Calculated properties

hexagonal Rb3V2Cl9 (P63/mmc, hexagonal) by r²SCAN+U+rVV10 -> mean electron mass 2.20 m_e
tetragonal ordered Ti3In0.75Al0.25 (P4/mmm, tetragonal) by r2SCAN meta-GGA -> elastic constant (C11) 107 GPa, elastic constant (C12) 94.9 GPa, elastic constant (C13) 91.3 GPa, elastic constant (C33) 111 GPa, elastic constant (C44) 87.4 GPa, elastic constant (C66) 80.3 GPa
cubic Cs3Co(NO2)6 (Fm-3, cubic) by r²SCAN+U -> gap slope with pressure -57.8 meV/GPa, calculated gap slope with log volume 1.18 eV, calculated least direct gap slope with log volume 1.17 eV, hydrostatic bulk modulus 20.4 GPa
cubic Ti3NbN4 (Pm-3m, cubic) by r2SCAN meta-GGA -> energy of formation -1.7 eV/atom
Li2SrMnCl6 (R3) by r²SCAN+U -> magnetisation 0.25 T
hexagonal AgBiCdF6 (P-6, hexagonal) by HSE06 hybrid DFT -> calculated band gap 5.0 eV
hexagonal YCo4Ga (P6/mmm, hexagonal) by r2SCAN meta-GGA -> volume 14 Å³/atom
tetragonal Sc8CuC4 (I4/m, tetragonal) by r2SCAN meta-GGA -> elastic constant (C11) 120 GPa, elastic constant (C12) 70.9 GPa, elastic constant (C13) 61.2 GPa, elastic constant (C33) 201 GPa, elastic constant (C44) 42.8 GPa, elastic constant (C66) 65.4 GPa
trigonal V3Mn8Al (P3m1, trigonal) by r2SCAN meta-GGA -> electrons per atom (filled shells, V 3d) 3.9, band centre from the Fermi level (filled shells, V 3d) -1.76 eV, electrons per atom (filled shells, Mn 3d) 5.8, band centre from the Fermi level (filled shells, Mn 3d) -2.57 eV, electrons per atom (filled shells, Al 3p) 2.7, band centre from the Fermi level (filled shells, Al 3p) -3.53 eV
orthorhombic ScCoNi (Imma, orthorhombic) by r2SCAN meta-GGA -> mean Bader basin volume (Sc) 10.7 Å³, mean Bader basin volume (Co) 14.9 Å³, mean Bader basin volume (Ni) 15.0 Å³
Tl3HoAs2O6 (P-3m1) by r2SCAN meta-GGA -> nearest neighbours (As–O) 1.77 Å, nearest neighbours (Ho–O) 2.24 Å, nearest neighbours (Tl–O) 2.96 Å
orthorhombic Sr4FeNbO8 (Cmmm, orthorhombic) by r²SCAN+U -> shear modulus 70.6 GPa, Young's modulus 180 GPa, Poisson ratio 0.27, density 5.26 g/cm³, hydrostatic bulk modulus 131 GPa, universal anisotropy index 0.07